DFT results

- W (tungsten) (space group Im$\bar{3}$m), vacancy-mediated W self-diffusion jump, 2.74 Å jump with fractional vector 0.5, 0.5, 0.5: DFT (PBEsol) (remark: not checked against measurements) energy barrier 1.86 eV
- Ru (space group P63/mmc), jump of one solute W atom into a neighboring Ru vacancy, 2.64 Å jump with fractional vector 0.33, 0.67, 0.5: RPBE (remark: not checked against measurements) energy barrier 1.72 eV
- Au (gold) (space group Fm$\bar{3}$m), impurity-diffusion jump of one silver atom into a neighboring gold vacancy, 2.92 Å jump with fractional vector 0, 0.5, 0.5: RPBE (remark: not checked against measurements) energy barrier 0.45 eV
- Ag (elemental silver) (space group Fm$\bar{3}$m), impurity-diffusion jump of one tin atom into a neighboring silver vacancy, 2.9 Å jump with fractional vector 0, 0.5, 0.5: DFT (PBEsol) (remark: not checked against measurements) energy barrier 0.50 eV